{"compound": "MgZnO2", "space_group": "#115", "system": "under biaxial strain of -1% in the (001) plane", "method": "SCAN", "volume per atom [Å3/atom]": 11.7}